First-principles data

Q: What does optB88-vdW give for a neutral niobium vacancy (next to 5 Ge and 5 Pt) in monoclinic PtNbGe (P2_1/m) (36 atoms per supercell)?
A: The N(E) within ~0.4 eV of EF is 0.544 states/eV per atom.

Task: estimate the LDA result for substitutional molybdenum on the scandium site in NiAs-type ScTe (P6_3/mmc) (substitution level 1/24) (remark: doubtful: it includes the strain energy of another functional's geometry).
Answer: substitution energy 3.46 eV

Q: What does HSE06 give for the (100) surface of Cs3AuGe4 (Pmmn) (17.8 Å film)?
A: The E_vac − E_VBM is 2.71 eV.

Task: estimate the r2SCAN-L result for triclinic Cu13Au2 (P-1).
Answer: N(E) within ~0.4 eV of EF 0.292 states/eV per atom